Crystal	Space group	Theory	Remark	Mixing enthalpy (reference states: Rh and Cu, both in space group Fm-3m) [meV/atom]
Cu-Rh compound Cu3Rh	No. 221	WC	doubtful: it includes the strain energy of another functional's geometry	59.11